First-principles data

When an O vacancy (V_O) in ferroelectric orthorhombic hafnium dioxide (on the O site with 4 Hf neighbours at a mean 2.18 Å, net spin 1 μB at charge +1 and 0 μB at charge 0, in a metastable form at charge +1) is calculated with HISS + one-dimensional multiphonon theory with HSE06 coupling (remark: other routes probably dominate; depends on where the coupling is taken; such values missed their lab check badly, and real capture can be far faster), the direct multiphonon capture cross-section at 300 K (electron capture at charge +1) is 1.6e-18 cm².